DFT results

| formula | system | method | remark | core-level Ir 4f7/2 binding energy (from the Fermi level, calibrated to one measured line) [eV] | core-level Ir 4f7/2 binding-energy shift (relative to the substrate's own line) [eV] | initial-state part of the Ir 4f7/2 shift (relative to the substrate's own line) [eV] | final-state (screening) part of the Ir 4f7/2 shift (relative to the substrate's own line) [eV] |
|---|---|---|---|---|---|---|---|
| clean Ir(111) | surface Ir atom (bonded to 9 Ir, and to Br of the adsorbate; level with the adsorbate-free surface's top heavy atom; one of 6 alike) beside reacted Br2 (split into 2 × Br (on Ir)), coverage 0.98 per nm² | r²SCAN ΔSCF on r²SCAN+rVV10 geometries | other products may be lower | 60.45 | -0.36 | -0.33 | -0.03 |